Computed values

According to HSE06 + spin-orbit coupling, hole-type charge carriers in Y4N2Se2S in C2/m has a Seebeck coefficient at 900 K (doping 1e+18 per cm³) of 694 μV/K, a Seebeck coefficient at 900 K (doping 1e+19 per cm³) of 496 μV/K, a Seebeck coefficient at 900 K (doping 1e+20 per cm³) of 303 μV/K and a Seebeck coefficient at 900 K (doping 1e+21 per cm³) of 144 μV/K. According to HSE06 + spin-orbit coupling, conduction-band electrons in In2TeS2 in I4_1md has a Seebeck coefficient at 900 K (doping 1e+18 per cm³) of -463 μV/K, a Seebeck coefficient at 900 K (doping 1e+19 per cm³) of -270 μV/K and a Seebeck coefficient at 900 K (doping 1e+20 per cm³) of -111 μV/K. According to HSE06 + spin-orbit coupling, hole-type charge carriers in orthorhombic Ga2Se3 has a Seebeck coefficient at 900 K (doping 1e+18 per cm³) of 677 μV/K, a Seebeck coefficient at 900 K (doping 1e+19 per cm³) of 479 μV/K, a Seebeck coefficient at 900 K (doping 1e+20 per cm³) of 282 μV/K and a Seebeck coefficient at 900 K (doping 1e+21 per cm³) of 100 μV/K. According to HSE06 + spin-orbit coupling, electrons in Cu2HgSiSe2S2 in Fmm2 has a Seebeck coefficient at 900 K (doping 1e+18 per cm³) of -446 μV/K, a Seebeck coefficient at 900 K (doping 1e+19 per cm³) of -258 μV/K and a Seebeck coefficient at 900 K (doping 1e+20 per cm³) of -132 μV/K. At the r2SCAN + spin-orbit coupling level, hole-type charge carriers in cesium terbium sulfide (CsTbS2) in R-3m shows a Seebeck coefficient at 900 K (doping 1e+18 per cm³) of 755 μV/K, a Seebeck coefficient at 900 K (doping 1e+19 per cm³) of 557 μV/K, a Seebeck coefficient at 900 K (doping 1e+20 per cm³) of 363 μV/K and a Seebeck coefficient at 900 K (doping 1e+21 per cm³) of 194 μV/K. At the r2SCAN + spin-orbit coupling level, conduction-band electrons in CdCN2 in R-3m shows a Seebeck coefficient at 900 K (doping 1e+18 per cm³) of -704 μV/K, a Seebeck coefficient at 900 K (doping 1e+19 per cm³) of -506 μV/K, a Seebeck coefficient at 900 K (doping 1e+20 per cm³) of -312 μV/K and a Seebeck coefficient at 900 K (doping 1e+21 per cm³) of -140 μV/K. According to r2SCAN + spin-orbit coupling, electrons in BaAu2SiS4 in I222 has a Seebeck coefficient at 900 K (doping 1e+18 per cm³) of -505 μV/K, a Seebeck coefficient at 900 K (doping 1e+19 per cm³) of -311 μV/K and a Seebeck coefficient at 900 K (doping 1e+20 per cm³) of -140 μV/K. At the HSE06 + spin-orbit coupling level, conduction-band electrons in silver indium aluminum oxide (Ag2InAlO4) in P-3m1 shows a Seebeck coefficient at 900 K (doping 1e+18 per cm³) of -520 μV/K, a Seebeck coefficient at 900 K (doping 1e+19 per cm³) of -324 μV/K and a Seebeck coefficient at 900 K (doping 1e+20 per cm³) of -143 μV/K. At the HSE06 + spin-orbit coupling level, conduction-band electrons in Bi2AsS2 in C2/m shows a Seebeck coefficient at 900 K (doping 1e+18 per cm³) of -36 μV/K, a Seebeck coefficient at 900 K (doping 1e+19 per cm³) of -79 μV/K, a Seebeck coefficient at 900 K (doping 1e+20 per cm³) of -174 μV/K and a Seebeck coefficient at 900 K (doping 1e+21 per cm³) of -76 μV/K. According to HSE06 + spin-orbit coupling, hole-type charge carriers in strontium aluminum oxide (SrAl2O4) in P6_3 has a Seebeck coefficient at 900 K (doping 1e+18 per cm³) of 795 μV/K, a Seebeck coefficient at 900 K (doping 1e+19 per cm³) of 596 μV/K, a Seebeck coefficient at 900 K (doping 1e+20 per cm³) of 398 μV/K and a Seebeck coefficient at 900 K (doping 1e+21 per cm³) of 204 μV/K. According to r2SCAN + spin-orbit coupling, holes in tetragonal InTe in I4/mcm (remark: The undoped crystal's own electrons and holes change the coefficient by 10 μV/K or more up to 10¹⁹ per cm³ at 300 K, up to 10²⁰ at 600 K and up to 10²⁰ at 900 K, and the second set's often at heavier doping and lower temperature too. Those values, of which some even have their sign reversed, hang on the overlap, and on giving electrons and holes the same relaxation time. r2SCAN can close a real gap. HSE06 gives these bands a gap of 0.15 eV) has a Seebeck coefficient at 900 K (doping 1e+18 per cm³) of -70 μV/K, a Seebeck coefficient at 900 K (doping 1e+19 per cm³) of -57 μV/K and a Seebeck coefficient at 900 K (doping 1e+20 per cm³) of 49 μV/K. According to HSE06 + spin-orbit coupling, conduction-band electrons in strontium aluminum oxide (Sr2Al2O5) in Ima2 has a Seebeck coefficient at 900 K (doping 1e+18 per cm³) of -542 μV/K, a Seebeck coefficient at 900 K (doping 1e+19 per cm³) of -346 μV/K and a Seebeck coefficient at 900 K (doping 1e+20 per cm³) of -163 μV/K. At the r2SCAN + spin-orbit coupling level, holes in K2GeSe3 in P-1 shows a Seebeck coefficient at 900 K (doping 1e+18 per cm³) of 793 μV/K, a Seebeck coefficient at 900 K (doping 1e+19 per cm³) of 595 μV/K, a Seebeck coefficient at 900 K (doping 1e+20 per cm³) of 396 μV/K and a Seebeck coefficient at 900 K (doping 1e+21 per cm³) of 197 μV/K. According to HSE06 + spin-orbit coupling, holes in BaZrO3 in R-3c has a Seebeck coefficient at 900 K (doping 1e+18 per cm³) of 847 μV/K, a Seebeck coefficient at 900 K (doping 1e+19 per cm³) of 648 μV/K, a Seebeck coefficient at 900 K (doping 1e+20 per cm³) of 450 μV/K and a Seebeck coefficient at 900 K (doping 1e+21 per cm³) of 252 μV/K. At the r2SCAN + spin-orbit coupling level, conduction-band electrons in platinum aluminum phosphide (Pt5AlP) in P4/mmm (remark: The undoped crystal's own electrons and holes change the coefficient by 10 μV/K or more up to 10²¹ per cm³ at 300 K, up to 10²¹ at 600 K and up to 10²¹ at 900 K, and the second set's often at heavier doping and lower temperature too. Those values hang on the overlap, and on giving electrons and holes the same relaxation time. r2SCAN can close a real gap. HSE06 gives these bands no gap) shows a Seebeck coefficient at 900 K (doping 1e+18 per cm³) of -4 μV/K, a Seebeck coefficient at 900 K (doping 1e+19 per cm³) of -4 μV/K, a Seebeck coefficient at 900 K (doping 1e+20 per cm³) of -5 μV/K and a Seebeck coefficient at 900 K (doping 1e+21 per cm³) of -16 μV/K. According to HSE06 + spin-orbit coupling, conduction-band electrons in barium copper sulfide (Ba2Cu2S3) in C2/m has a Seebeck coefficient at 900 K (doping 1e+18 per cm³) of -600 μV/K, a Seebeck coefficient at 900 K (doping 1e+19 per cm³) of -402 μV/K, a Seebeck coefficient at 900 K (doping 1e+20 per cm³) of -213 μV/K and a Seebeck coefficient at 900 K (doping 1e+21 per cm³) of -75 μV/K. At the r2SCAN + spin-orbit coupling level, electrons in Ag2In2Te3S in C2 (remark: The undoped crystal's own electrons and holes change the coefficient by 10 μV/K or more up to 10¹⁸ per cm³ at 900 K, and the second set's often at heavier doping and lower temperature too. Those values hang on the gap, and on giving electrons and holes the same relaxation time. r2SCAN usually makes a gap too narrow. HSE06 gives these bands a gap of 0.94 eV) shows a Seebeck coefficient at 900 K (doping 1e+18 per cm³) of -272 μV/K, a Seebeck coefficient at 900 K (doping 1e+19 per cm³) of -166 μV/K and a Seebeck coefficient at 900 K (doping 1e+20 per cm³) of -73 μV/K. According to HSE06 + spin-orbit coupling, electrons in Ba2Cu2O5 in Pna21 (remark: The electrons are so heavy that they may hop rather than move in bands, which the calculation assumes) has a Seebeck coefficient at 900 K (doping 1e+18 per cm³) of -810 μV/K, a Seebeck coefficient at 900 K (doping 1e+19 per cm³) of -611 μV/K, a Seebeck coefficient at 900 K (doping 1e+20 per cm³) of -413 μV/K and a Seebeck coefficient at 900 K (doping 1e+21 per cm³) of -217 μV/K. At the r2SCAN + spin-orbit coupling level, conduction-band electrons in magnesium indium telluride (MgIn2Te4) in I-4 shows a Seebeck coefficient at 900 K (doping 1e+18 per cm³) of -642 μV/K, a Seebeck coefficient at 900 K (doping 1e+19 per cm³) of -447 μV/K, a Seebeck coefficient at 900 K (doping 1e+20 per cm³) of -269 μV/K and a Seebeck coefficient at 900 K (doping 1e+21 per cm³) of -128 μV/K. According to r2SCAN + spin-orbit coupling, hole-type charge carriers in Ba2OTe in P4/nmm has a Seebeck coefficient at 900 K (doping 1e+18 per cm³) of 732 μV/K, a Seebeck coefficient at 900 K (doping 1e+19 per cm³) of 534 μV/K, a Seebeck coefficient at 900 K (doping 1e+20 per cm³) of 338 μV/K and a Seebeck coefficient at 900 K (doping 1e+21 per cm³) of 158 μV/K. According to HSE06 + spin-orbit coupling, hole-type charge carriers in Ba2CaBi2 intermetallic in Cmc2_1 has a Seebeck coefficient at 900 K (doping 1e+18 per cm³) of 511 μV/K, a Seebeck coefficient at 900 K (doping 1e+19 per cm³) of 432 μV/K, a Seebeck coefficient at 900 K (doping 1e+20 per cm³) of 242 μV/K and a Seebeck coefficient at 900 K (doping 1e+21 per cm³) of 81 μV/K. According to HSE06 + spin-orbit coupling, hole-type charge carriers in sodium indium oxide (NaInO2) in R-3m has a Seebeck coefficient at 900 K (doping 1e+18 per cm³) of 922 μV/K, a Seebeck coefficient at 900 K (doping 1e+19 per cm³) of 723 μV/K, a Seebeck coefficient at 900 K (doping 1e+20 per cm³) of 525 μV/K and a Seebeck coefficient at 900 K (doping 1e+21 per cm³) of 326 μV/K. According to HSE06 + spin-orbit coupling, conduction-band electrons in yttrium silver zinc fluoride (YAgZnF6) in P-31c has a Seebeck coefficient at 900 K (doping 1e+18 per cm³) of -561 μV/K, a Seebeck coefficient at 900 K (doping 1e+19 per cm³) of -364 μV/K and a Seebeck coefficient at 900 K (doping 1e+20 per cm³) of -180 μV/K. According to r2SCAN + spin-orbit coupling, hole-type charge carriers in bismuth vanadium oxide (Bi4V2O11) in Cm has a Seebeck coefficient at 900 K (doping 1e+18 per cm³) of 788 μV/K, a Seebeck coefficient at 900 K (doping 1e+19 per cm³) of 590 μV/K, a Seebeck coefficient at 900 K (doping 1e+20 per cm³) of 392 μV/K and a Seebeck coefficient at 900 K (doping 1e+21 per cm³) of 196 μV/K. At the HSE06 hybrid DFT level, hole-type charge carriers in neodymium platinum boride (NdPt3B) in P4mm shows a Seebeck coefficient at 900 K (doping 1e+18 per cm³) of 1 μV/K, a Seebeck coefficient at 900 K (doping 1e+19 per cm³) of 1 μV/K, a Seebeck coefficient at 900 K (doping 1e+20 per cm³) of 2 μV/K and a Seebeck coefficient at 900 K (doping 1e+21 per cm³) of 7 μV/K. According to r2SCAN + spin-orbit coupling, conduction-band electrons in ZnAlPS in R3m has a Seebeck coefficient at 900 K (doping 1e+18 per cm³) of -635 μV/K, a Seebeck coefficient at 900 K (doping 1e+19 per cm³) of -437 μV/K, a Seebeck coefficient at 900 K (doping 1e+20 per cm³) of -246 μV/K and a Seebeck coefficient at 900 K (doping 1e+21 per cm³) of -96 μV/K. At the r2SCAN + spin-orbit coupling level, conduction-band electrons in bismuth indium sulfide (Bi3In5S12) in C2/m shows a Seebeck coefficient at 900 K (doping 1e+18 per cm³) of -682 μV/K, a Seebeck coefficient at 900 K (doping 1e+19 per cm³) of -484 μV/K, a Seebeck coefficient at 900 K (doping 1e+20 per cm³) of -288 μV/K and a Seebeck coefficient at 900 K (doping 1e+21 per cm³) of -110 μV/K. According to HSE06 + spin-orbit coupling, electrons in InTaO4 in C2/m has a Seebeck coefficient at 900 K (doping 1e+18 per cm³) of -603 μV/K, a Seebeck coefficient at 900 K (doping 1e+19 per cm³) of -406 μV/K, a Seebeck coefficient at 900 K (doping 1e+20 per cm³) of -218 μV/K and a Seebeck coefficient at 900 K (doping 1e+21 per cm³) of -86 μV/K. According to r2SCAN + spin-orbit coupling, holes in Rb2ZnI4 in P21/m has a Seebeck coefficient at 900 K (doping 1e+18 per cm³) of 700 μV/K, a Seebeck coefficient at 900 K (doping 1e+19 per cm³) of 502 μV/K, a Seebeck coefficient at 900 K (doping 1e+20 per cm³) of 306 μV/K and a Seebeck coefficient at 900 K (doping 1e+21 per cm³) of 124 μV/K. According to HSE06 + spin-orbit coupling, conduction-band electrons in barium zinc platinum oxide (Ba3ZnPtO6) in R-3c (remark: The electrons are so heavy that they may hop rather than move in bands, which the calculation assumes) has a Seebeck coefficient at 900 K (doping 1e+18 per cm³) of -863 μV/K, a Seebeck coefficient at 900 K (doping 1e+19 per cm³) of -665 μV/K, a Seebeck coefficient at 900 K (doping 1e+20 per cm³) of -467 μV/K and a Seebeck coefficient at 900 K (doping 1e+21 per cm³) of -269 μV/K. At the HSE06 + spin-orbit coupling level, hole-type charge carriers in bismuth indium oxide (Bi3InO7) in C222_1 shows a Seebeck coefficient at 900 K (doping 1e+18 per cm³) of -38 μV/K, a Seebeck coefficient at 900 K (doping 1e+19 per cm³) of -25 μV/K, a Seebeck coefficient at 900 K (doping 1e+20 per cm³) of 99 μV/K and a Seebeck coefficient at 900 K (doping 1e+21 per cm³) of 198 μV/K. At the HSE06 + spin-orbit coupling level, hole-type charge carriers in CdIn4As4S in R3m shows a Seebeck coefficient at 900 K (doping 1e+18 per cm³) of -104 μV/K, a Seebeck coefficient at 900 K (doping 1e+19 per cm³) of 298 μV/K, a Seebeck coefficient at 900 K (doping 1e+20 per cm³) of 181 μV/K and a Seebeck coefficient at 900 K (doping 1e+21 per cm³) of 81 μV/K.